Computed values

## CH3CHI(ads) on CO-precovered Rh(111) with a CO areal density of 9.9 × 10^14 cm⁻², 1.01 nm² cell
rev-vdW-DF2 results
remark: the layer rearranges into a higher form than its reference, and a lower one may exist; an adsorbed state may be short-lived
shortest bond from adsorbate C to surface Rh: 2.09 Å
shortest bond from adsorbate I to surface Rh: 2.68 Å
longest C-H bond length within the adsorbate: 1.10 Å
C-C bond length within the adsorbate: 1.51 Å
C-I bond length within the adsorbate: 2.19 Å